{"compound": "Cr2PCl", "space_group": "R3m", "method": "GGA-PBE", "net spin moment [μB/atom]": 2.0}